With TASK, we obtain for N₂S₃O in No. 19 a TASK-calculated energy separation between the lowest direct gap and the fundamental gap of 0.00 eV.
Calculations on ordered In₁.₅Al₀.₅O₃ in No. 146 with TASK yield a TASK-calculated energy separation between the lowest direct gap and the fundamental gap of 0.10 eV.
Calculations on ZnIn2GeN4 in I-42m with TASK yield a TASK-calculated energy separation between the lowest direct gap and the fundamental gap of 0.00 eV.
With TASK, we obtain for Sr₃TiTa₄O₁₅ in No. 7 a TASK-calculated energy separation between the lowest direct gap and the fundamental gap of 0.46 eV.
Calculations on ordered CdSn₀.₅Ge₀.₅P₂ in No. 82 with TASK yield a TASK-calculated energy separation between the lowest direct gap and the fundamental gap of 0.00 eV.
With TASK, we obtain for CsCu₃O₂ in No. 164 a TASK-calculated energy separation between the lowest direct gap and the fundamental gap of 0.05 eV.
With TASK, we obtain for ordered Mg₀.₅Cd₀.₅SnAs₂ in No. 82 a TASK-calculated energy separation between the lowest direct gap and the fundamental gap of 0.00 eV.
Calculations on AlSe (aluminum monoselenide) in No. 194 with TASK yield a TASK-calculated energy separation between the lowest direct gap and the fundamental gap of 1.13 eV.